Simulation summary

Within rev-vdW-DF2, Al(dmap)Cl2 adsorbed on Al/Cu-terminated η2-CuAl(001) (axes b < c < a) (dmap: 1-dimethylamino-2-propoxide) is found to have a shortest Al–Cu bond length between adsorbate and surface of 2.53 Å, a nearest-neighbour distance from adsorbate Al to surface Al of 2.86 Å, a shortest O–Al bond length between adsorbate and surface of 1.86 Å, a shortest Cl–Al bond length between adsorbate and surface of 2.38 Å, a longest carbon-carbon bond length in the adsorbate of 1.53 Å and a d(Al–O) in the adsorbate of 1.88 Å.